First-principles data

intermetallic Li₂Sr₃Mg₂Bi₄ (space group P3̄m1, trigonal) | r2SCAN shifted to the HSE06 gap + SOC | refractive index at 589 nm (E ⊥ c) 4.11 | refractive index for 589 nm light polarised parallel to the c-axis 4.49